Simulation summary

## the reaction [Al(CH3)2Cl]2(g) + 1/3 [CuI]3(g) → Cu(s) + Al(CH3)2I(g) + Al(CH3)Cl2(g) + CH3(g)
RPBE//rev-vdW-DF2 results
remark: this method missed its lab check, putting depositions too far uphill
E_elec(products) − E_elec(reactants): 2.09 eV
Gibbs free energy of reaction at 200 °C and 1 bar partial pressure of each gas: 0.66 eV
Gibbs free energy of reaction at 300 °C and 1 bar partial pressure of each gas: 0.39 eV
Gibbs free energy of reaction at 400 °C and 1 bar partial pressure of each gas: 0.12 eV

## gas-phase abstraction by an O atom from Ru(C4H6)(PhEt) giving Ru(cyclo[C(CHCH3)CHCHCHCHCH])(CH2CHCHCH2) and OH, PhEt: ethylbenzene
ωB97M-V//ωB97X-D3(BJ) (ωB97X-V for some structures) results
remark: this method missed its lab check on activation energies; the saddle lies below the separated products
H(TS) − H(separated reactants) at 298 K on the triplet (S = 1) surface: -107.7 kJ/mol

## reaction [Mo(H2O)6]³⁺ + C5H7O2⁻ ⇌ [Mo(C5H7O2)(H2O)4]²⁺ + 2 H2O in aqueous solution, ligand, in any protonation state: acetylacetonate
PBE0-D3(BJ)/SMD//B3LYP-D4 with no outer waters results
remark: the same calculation in ωB97M-V/SMD missed its lab check; the method's mean absolute error on like measurements is 10.0 log units
binding constant expressed as log10 K at 25 °C: 25.9

## formation of [RhH(GeH3)(acac)(CO)] by gas-phase oxidative addition of GeH4 to [Rh(acac)(CO)], acac: acetylacetonate
ωB97X-D3(BJ) results
Δ_rS(298 K, 1 bar): -142.6 J/(mol K)
ZPE correction to ΔH_rxn: 7.6 kJ/mol

## amorphous indium-zinc oxide (1:1 In:Zn), O atom (bonded to 2 In and 2 Zn; 2.82 Å from the defect) at an O vacancy holding one H (charge +1; as H on metal; the missing O was bonded to 3 In and 1 Zn; nearest metals Zn at 1.8 Å, In at 2.2 Å, In at 2.3 Å, In at 2.8 Å and In at 2.9 Å)
r²SCAN results
remark: not checked against measurements; a learned potential made the glass; without the cell's charged background, about 0.2 eV higher per unit of positive charge; with the core hole its sign may differ
initial-state oxygen 1s core-electron binding energy minus its mean value in the film without defects: 0.36 eV
O 1s BE shift (initial state only, same atom, defective minus pristine): 0.17 eV

## a-SiO2 (1 OH per 6 Si, Si36O75H6 supercell), reaction Si-OH + HBr → Si-Br + H2O of one molecule with one Si-OH bond, at one 1.62 Å bond picked for a low transition state, with the attacked Si bonded to 4 O, and the leaving O to 1 H and 1 Si at an angle of 124° to the bond
r2SCAN+rVV10 results
remark: this method missed its lab check on reaction energies; the glass is a bond-switching model
overall reaction energy from the separated molecule and glass to the reacted glass and gaseous by-product (negative if exothermic): 0.18 eV

## the reaction RuF5* → RuF4* + F* on Ru/Si-terminated CsCl-type RuSi(110) precovered with 14.4 Si per nm², 0.97 nm² cell
rev-vdW-DF2 results
remark: this method missed its lab check on clean surfaces' barriers; no saddle was found on the path; the clean surface's value is doubtful; further bonds break past the saddle
difference in the proposed energy profile's maximum, precovered minus clean surface, with the gas phase as energy zero: -1.68 eV

## InP, H interstitial adjacent to a vacancy on the In sublattice (H_i–V_In), charge -1, spin 1/2, about Cs symmetry, nucleus: In with 4 P at 2.53 to 2.59 Å, 6.41 Å from the atom with the most spin, mean of 2 alike
r2SCAN on HSE06 geometries results
remark: the isotropic part lacks core polarization; in a test radical the isotropic part was over 25% off the all-electron value
indium-115 isotropic HFC constant: 34.2 MHz
axial component of the ¹¹⁵In hyperfine tensor, (A∥ − a_iso)/2: 4.28 MHz

## hydroxylated α-Al2O3(0001), with 15.3 bridging OH per nm², reaction O-H* + O-Ga(OH)2* → (O)2Ga(OH)* + H2O (condensation; following O-H* + GaMe3 → O-GaMe2* + CH4 and then O-GaMe2* + H2O → O-GaMe(OH)* + CH4 and then O-GaMe(OH)* + H2O → O-Ga(OH)2* + CH4; the grafted Ga is bonded to one O and one OH of the surface), 1.37 nm² cell
RPBE//r2SCAN+rVV10 results
remark: not checked against measurements
energy barrier: 0.87 eV
reverse barrier from the adsorbed products: 0.53 eV

## aqueous [TiF(OH)(H2O)4]⁺, octahedral, doublet
B3LYP-D4/C-PCM with no outer waters results
titanium–fluorine bond length: 1.879 angstrom
d(Ti–OH): 1.859 angstrom
shortest Ti–OH2 bond length: 2.139 angstrom
maximum Ti–O(water) bond length: 2.229 angstrom

## amorphous InGaZnO4 of low density (5.53 g/cm³), In atom (neighbours O at 2.05, 2.08 and 2.11 Å; H at 2.17 Å; nearest metal Zn at 2.68 Å; 1.96 Å from the defect) with the most spin in its sphere at an O vacancy holding one H (charge 0; as H on metal; the missing O was bonded to 2 In, 1 Ga and 1 Zn; nearest metals Ga at 1.8 Å, In at 2.0 Å, In at 2.5 Å, Zn at 2.6 Å and In at 3.2 Å)
HSE06 on r2SCAN geometries results
remark: a learned potential made the glass; this form is never the stable one in HSE06
l = 0 component of the spin population in the atom's PAW augmentation sphere: 0.156 electrons
p contribution to the atom's net spin in its projector augmented-wave (PAW) sphere: 0.095 electrons
on-site d spin population (PAW sphere): 0.007 electrons

## CH3CH(CH3)OH(a) → CH3C(CH3)OH(a) + H(a) on Ru(0001) precovered with 0.6 p-cymene/nm², 1.59 nm² cell, cymene: p-cymene
harmonic transition-state theory on RPBE//rev-vdW-DF2 results
remark: may be too fast, as any rise to the separated fragments isn't counted; the reactant is unbound in this method, so this means little
base-10 logarithm of the forward reaction rate constant in s⁻¹ at 200 °C: 1.2
base-10 logarithm of the forward reaction rate constant in s⁻¹ at 300 °C: 3.1
base-10 logarithm of the forward reaction rate constant in s⁻¹ at 400 °C: 4.5

## Si, N interstitial adjacent to a substitutional Bi dopant (N_i–Bi_Si), in its lowest form at each charge
HSE06 results
E(2+/+) - E_VBM: 0.17 eV
pressure dependence of the (+2/+1) level above E_V, d(E_T − E_V)/dP: -2 meV/GPa
pressure dependence of the (+2/+1) level depth below E_C, d(E_C − E_T)/dP: -15 meV/GPa

## amorphous indium-gallium oxide (2:1 In:Ga), O atom (bonded to 1 In and 2 Ga at 1.82 to 2.15 Å), defect-free, quenched sample 3
HSE06 on r2SCAN geometries results
remark: such values missed their lab check; a learned potential made the glass
nuclear quadrupole coupling constant C_Q of ¹⁷O: 5.95 MHz

## NH2-terminated AlN(0001) with NH3 replacing NH2 on one in four of the top Al atoms, surface Al atom (bonded to 3 N, and to O of the adsorbate; 1.9 Å below the adsorbate-free surface's top heavy atom) beside reacted CO2 (turned into CH2NO2 (with NH2 from the slab, on Al)), coverage 1.00 per nm²
PBEsol ΔSCF on r2SCAN+rVV10 geometries results
remark: its lab check passed, but had no case like this; the slab has an unscreened polarization field; the slab's own field lowers the top's lines by roughly 0.55 eV against the substrate's; other products may be lower
aluminum 2p3/2 core-electron binding energy shift (ΔCEBE) from the same level in the substrate: 0.18 eV

## transition state in the aqueous oxidation of the Si-H bond of Si-H on the dimer of a nine-atom cage cut from Si(100) and capped with H (a cluster model of silicon) by H2O2 with HF, 3 further explicit waters, etchant at 1 mol/L, its parts already together, one-step oxidation; at this point: Si-O forms, H-O forms, Si-H breaks, O-O breaks and 4 H transfers
B3LYP-D4/C-PCM results
silicon–hydrogen separation along the bond to the leaving group: 1.544 angstrom
magnitude of the imaginary vibrational frequency: 532 cm⁻¹
forming Si–O bond distance: 1.869 angstrom
forming bond–leaving group bond angle: 64 deg

## amorphous multicomponent oxide with In, Ga and Zn cations in a mole ratio of 2:1:3, O atom (neighbours Ga at 1.88 Å (which has 4 O), Zn at 2.07 Å (4 O), Zn at 2.10 Å (4 O), In at 2.17 Å (6 O)), defect-free, quenched sample 2, 1 eV broadening, energy scale calibrated to ZnO's measured peak
r2SCAN with half a core hole results
remark: not checked against measurements; a learned potential made the glass
peak absorption cross section at the oxygen K edge (1st peak out of 3): 1.30 Mb
peak absorption cross section at the oxygen K edge (2nd peak out of 3): 1.11 Mb
O K-edge absorption cross section at the 3rd of 3 peaks: 0.43 Mb

## rhombohedral perovskite AlLaO3, Hf substituting for Al adjacent to Ca substituting for La (Hf_Al–Ca_La), charge 0, atom: Ca with 12 O at 2.45 to 3.06 Å and 1 Al at 3.11 Å, part of the defect
PBEsol ΔSCF on r2SCAN geometries results
remark: such values missed their lab check, which had only other elements
Ca 2p core-level shift with respect to Ca_La in the -1 charge state: 0.11 eV

## CHOH/D0_23-ZrAl3(110) (Al-terminated)
rev-vdW-DF2 results
shortest C–Al bond length between adsorbate and surface: 2.03 angstrom
d(C–H) in the adsorbate: 1.10 angstrom
d(C–O) in the adsorbate: 1.43 angstrom
d(O–H) in the adsorbate: 0.98 angstrom

## gaseous GaMe3(AsH3), name: (arsine)trimethylgallium
binary-encounter-Bethe (BEB) theory on G0W0 levels//ωB97X-D3(BJ) results
remark: this method missed its lab check
maximum total electron-impact ionization cross section: 18.9 Å²

## reaction Ti(cyclo[CCHCHCHCHCH])(C6H6)* → Ti(C6H6)* + cyclo[CCHCHCHCHCH]* on Si-terminated TiSi(210) (axes b < c < a)
harmonic transition-state theory on rev-vdW-DF2 results
remark: this method missed its lab check on barriers; an adsorbate's ring lies on the surface, and has nearly left its metal; the saddle has no imaginary mode on a rigid slab
base-10 logarithm of the forward reaction rate constant in s⁻¹ at 200 °C: 8.5
base-10 logarithm of the forward reaction rate constant in s⁻¹ at 300 °C: 9.2
base-10 logarithm of the forward reaction rate constant in s⁻¹ at 400 °C: 9.6

## amorphous HfO2 with a surface OH density of 6.7 nm⁻², surface Hf atom (bonded to 6 O, and to Br of the adsorbate; 3.1 Å below the adsorbate-free surface's top heavy atom) beside intact adsorbed SiBr4, coverage 0.84 per nm²
HSE06 ΔSCF on r2SCAN+rVV10 geometries results
remark: its lab check passed, but had no case like this; one small patch, and a learned potential made the glass; its calibration, in a metal, may not carry over; at best metastable, as a reacted form is lower; less sure for a transition metal in a compound
Hf 4f7/2 binding energy (referenced to the vacuum level of the adsorbate-free surface, calibrated to one measured line): 21.03 eV

## CH3CH(CH3)OH(ads) → CH3CH(CH3)O(ads) + H(ads) on Ir(111) at a Cl precoverage of 7.8 nm⁻², 1.03 nm² cell
harmonic transition-state theory on optB88-vdW//rev-vdW-DF2 results
remark: the same calculation in rev-vdW-DF2 missed its lab check on clean surfaces' barriers; the barrier may be too high, as the path starts above the reactants' lowest state; the search may have missed a lower arrangement of the layer; may be too fast, as any rise to the separated fragments isn't counted
log10 of the probability of reaction per impinging gas molecule at 300 °C, provided the layer does not block it: -10.1

## rutile TiO2 (space group P42/mnm), Al on Ti's site next to interstitial H, charge +1, spin 1/2, about C1 symmetry
PBEsol on HSE06 geometries results
total aluminum spin population: 0.00 electrons
total hydrogen spin population: 0.00 electrons
total oxygen spin population: 1.09 electrons
total titanium spin population: -0.08 electrons

## amorphous gallium-zinc oxide (5:1 Ga:Zn), O atom (bonded to 3 Ga; 3.37 Å from the defect) at interstitial H (charge -1; as H on metal; nearest metals Ga at 1.5 Å, Ga at 2.7 Å, Ga at 2.8 Å, Ga at 3.2 Å and Zn at 3.4 Å)
LAK on r2SCAN geometries results
remark: such values missed their lab check; a learned potential made the glass; usually not the lowest form at this charge
nuclear quadrupole coupling constant C_Q of ¹⁷O: 5.51 MHz

## acidic hydrolysis of the Si-Si bond of SiH2F-SiH3 (Si cluster model) by H3O⁺(aq), 3 further explicit waters, etchant at 1 mol/L, associative path
PBE0-D3(BJ)/SMD//B3LYP-D4 results
remark: this method missed its lab check; the change with temperature is unreliable; probably too high, as the hydronium must stay beside the bond
log10 k (Eyring, per bond, k in s⁻¹, 80 °C, 1 M etchant): -10.9
log10 k (Eyring, per bond, k in s⁻¹, 160 °C, 1 M etchant): -8.3

## EtOH adsorbed on bare diamond(100), with symmetric dimers (2×1), coverage 0.99 per nm², reacted: split into C2H5O (on C) and H (on C), 1 O-H bond opened
RPBE-D3//r2SCAN+rVV10 results
remark: the same calculation in r2SCAN+rVV10 missed its lab check; other products may be lower
adsorption energy with surface reaction, referenced to the gas-phase molecule (exothermic negative): -3.20 eV

## amorphous multicomponent oxide with In, Ga and Zn cations in a mole ratio of 3:2:1, O atom (of a hydroxyl; neighbours Ga at 1.93 Å (which has 4 O), In at 2.33 Å (6 O), In at 2.60 Å (6 O); H at 0.973 Å; 0.97 Å from the defect) at interstitial H (charge +1; as a hydroxyl; nearest metals Ga at 2.4 Å, Zn at 2.7 Å, In at 2.7 Å, Ga at 2.8 Å and In at 3.2 Å), 1 eV broadening, energy scale calibrated to ZnO's measured peak
r2SCAN with half a core hole results
remark: such values missed their lab check; a learned potential made the glass
X-ray absorption onset E_onset at the O K edge (0.25 Mb criterion): 533.98 eV
E_centroid (O K-edge XAS, 528–548 eV): 539.67 eV
O K-edge NEXAFS peak position (1st of 2): 538.8 eV
O K-edge XAS peak position (peak 2 of 2): 546.3 eV

## a-Ga2O3, O atom (of a hydroxyl; neighbours Ga at 1.91 Å (which has 5 O), Ga at 1.98 Å (6 O); H at 0.968 Å; 0.97 Å from the defect) at interstitial H (charge -1; as a hydroxyl; nearest metals Ga at 2.4 Å, Ga at 2.6 Å, Ga at 2.8 Å, Ga at 2.8 Å and Ga at 2.9 Å)
LAK on r2SCAN geometries results
remark: such values missed their lab check; a learned potential made the glass; metals trap two of the electrons
nuclear quadrupole coupling constant C_Q of ¹⁷O: -7.37 MHz
asymmetry η_Q of the quadrupole coupling tensor: 0.51

## SiIOCH(CH2N(CH3)2)(CH3) on Ni/Si-terminated NiSi (010) in the b < a < c axis setting
RPBE//rev-vdW-DF2 results
remark: the same calculation in rev-vdW-DF2 missed its lab check; some starts fell apart, so it may be short-lived
formation energy (against CH4(g), NH3(g), H2O(g), SiH4(g), HI(g) and H2(g)): 4.10 eV

## CaO:Ba (rock salt, 4 Ba_Ca in 16 f.u.), one quasi-random cell, stress-free, space group P1, pseudocubic axes a ≤ b ≤ c
PBEsol on r2SCAN+rVV10 geometries results
remark: not checked against measurements
average Born effective charge of O along the a axis: -2.50 e
average Born dynamical charge of O along b: -2.45 e
average Born effective charge of O along the c axis: -2.44 e

## baddeleyite (ZrO2), Y substituting for Zr adjacent to Si substituting for Zr (Y_Zr–Si_Zr), charge 0, spin 1/2, about C1 symmetry, nucleus: Zr with 7 O at 2.03 to 2.28 Å, 4.24 Å from the atom with the most spin
DD-PBE0 on HSE06 geometries results
remark: a lower, rearranged state exists; the isotropic part is numerically unsure by about 3 MHz; the isotropic part lacks core polarization
isotropic hyperfine parameter a for zirconium-91: -26.7 MHz